Simulation summary

Task: estimate the GGA-PBEsol result for Mo2PtNiSi4 (Pm).
Answer: average distance from the Mo site to its 10 nearest neighbors 2.711 Å